DFT results

Compound  Symmetry  Theory  Volume [Å³/atom]
BaIr₂B₂  I4/mmm  DFT-LDA  17